MACE-MPA-0 (machine-learned potential) run on Ti3GeO8 [P3m1] (remark: doubtful: the cell and its end members may not have kept one structure) finished: excess enthalpy over a mechanical mixture of P63/mmc TiO2 and P63/mmc GeO2 = -21.06 meV/atom